Within HSEsol, the (11-20) surface of Nb4AuSiC2 (space group P-6m2) (4.8 Å thick film) is found to have a work function of 4.1 eV.
The (100) surface of Y2CuSe (space group Cmcm) (11.6 Å thick film) was studied in r2SCAN meta-GGA, where its work function equals 2.8 eV.
Within r2SCAN meta-GGA, the (101) surface of Au2Zn2In (space group I4/mmm) (10.7 Å thick film) is found to have a work function of 4.3 eV.
The (110) surface of IrRh2Ni2Al5 (space group P4/mmm) (8.3 Å thick film) was studied in DFT-LDA, where its work function equals 4.9 eV.
Within HSE06 hybrid DFT, the (11-20) surface of MnFe2Ni (space group P3m1) (7.3 Å thick film) (remark: doubtful) is found to have a work function of 3.8 eV.
Within MS1, the (001) surface of RhPt2Bi4 (space group C2/m) (6.1 Å thick film) is found to have a work function of 4.0 eV.
The (100) surface of Ti2Co2Cu (space group P4/mbm) (6.7 Å thick film) was studied in r2SCAN meta-GGA, where its work function equals 3.7 eV.
The (001) surface of Ti2Rh (space group I4/mmm) (14.5 Å film) was studied in HSEsol, where its work function equals 4.4 eV.
Within DFT (PBEsol), the (10-11) surface of Ir4Ni (space group R-3m) (9.3 Å thick film) is found to have a work function of 5.3 eV.
A (110) surface slab of MgZrPd2 (approximately 9 Å thick) was studied in HSE06 hybrid DFT, where its work function equals 3.9 eV.
Within optB88-vdW, the (101) surface of Ti4SiBi2 (space group I4/mcm) (8.9 Å thick film) is found to have a work function of 3.7 eV.
Within HSEsol, the (100) surface of HfZrMo (space group I4mm) (8.4 Å thick film) is found to have a work function of 3.3 eV.
The (100) surface of Ta6VFe (space group I4/mmm) (8.9 Å thick film) was studied in DFT (PBEsol), where its work function equals 4.7 eV.
The (100) surface of Pd8Ag (space group I4/mmm) (8.3 Å thick film) was studied in r2SCAN meta-GGA, where its work function equals 4.6 eV.
The (100) surface of EuGa4 (space group I4/mmm) (8.6 Å thick film) was studied in DFT (PBEsol), where its work function equals 4.0 eV.
The (110) surface of Nb5CrMn4 (space group P4/mmm) (8.6 Å film) was studied in HSEsol (remark: doubtful), where its work function equals 4.5 eV.
Within DFT (PBEsol), a (010) film of Mn2GeO4 (about 14 Å thick) (remark: not the ground state) is found to have a work function of 4.0 eV.
Within DFT (PBEsol), the (10-10) surface of Ta2NbP3 (space group R32) (9.9 Å film) is found to have a work function of 4.2 eV.
The (110) surface of Mg5Ni (space group P4/mmm) (8.8 Å thick film) was studied in HISS, where its work function equals 3.7 eV.
Within HSE06 hybrid DFT, a (001) surface slab of SrPd4Bi2 (thickness ≈ 11 Å, indices referred to the ordered cell, As substituted for the outermost Bi) is found to have a work function of 3.8 eV.
Within HSE06 hybrid DFT, the (11-20) surface of ScSe (space group P-6m2) (5.4 Å thick film) is found to have a work function of 3.1 eV.
An arsenic dopant on a sulfur site (As(S)) (site 2 of 3) in a sheet of WMoS3Se (5.56% As doping) was studied in r2SCAN+rVV10 (remark: doubtful), where its work function equals 5.7 eV.
The (100) surface of PdAg3 (space group Pmmn) (9.3 Å thick film) was studied in r2SCAN meta-GGA, where its work function equals 4.6 eV.
Within r2SCAN+rVV10, the (110) surface of CrIr5 (space group P4/mmm) (7.6 Å thick film) is found to have a work function of 5.4 eV.
Within r2SCAN meta-GGA, the (001) surface of Ti2Mo (space group I4/mmm) (14.1 Å thick film) is found to have a work function of 3.4 eV.
A (010) surface slab of Sc4FeGa (thickness ≈ 12 Å, indices referred to the ordered cell, Hf substituted for the outermost Sc) was studied in HSE06 hybrid DFT, where its work function equals 3.6 eV.
The (100) surface of Y2Ni2Cu3 (space group C2/m) (13.2 Å film) was studied in rev-vdW-DF2, where its work function equals 3.4 eV.
The (100) surface of Sc5In2Al (space group I4/mmm) (11.1 Å thick film) was studied in HISS, where its work function equals 3.7 eV.
Within r2SCAN+rVV10, the (100) surface of SrCrMn2F8 (space group Cmmm) (3.5 Å thick film) (remark: not the ground state) is found to have a work function of 3.9 eV.
The (001) surface of RbCuTe3 (space group C2/c) (15.4 Å thick film) was studied in DFT (PBEsol), where its work function equals 4.7 eV.
The (11-20) surface of Ru3PtAl4 (space group R-3m) (4.2 Å thick film) was studied in r2SCAN+SOC, where its work function equals 4.8 eV.
The (101) surface of Pd5Ag (space group P4/mmm) (10.7 Å film) was studied in HISS, where its work function equals 4.9 eV.